Within PBEsol+DMFT, CaRu₂S₄O₂ (C2, monoclinic) is found to have a largest screened d-shell local moment in the paramagnetic phase of 0.274 μB, a maximum equal-time d-shell moment of 1.584 μB and a quasiparticle mass enhancement of 1.218.
Co4Si (I4/m) (-1.5% uniaxial strain along [001]) was studied in PBEsol+DMFT, where its largest screened d-shell local moment in the paramagnetic phase equals 0.461 μB, its maximum equal-time d-shell moment equals 1.499 μB and its quasiparticle mass enhancement equals 1.800.
CoZnSb (F-43m) was studied in PBEsol+DMFT, where its largest screened d-shell local moment in the paramagnetic phase equals 0.201 μB, its maximum equal-time d-shell moment equals 1.329 μB and its quasiparticle mass enhancement equals 1.375.
Within PBEsol+DMFT, WHfNbO₆ (P312, trigonal) (constrained to the WHfTiO₆ lattice) is found to have a largest screened d-shell local moment in the paramagnetic phase of 0.528 μB, a maximum equal-time d-shell moment of 1.591 μB and a quasiparticle mass enhancement of 1.226.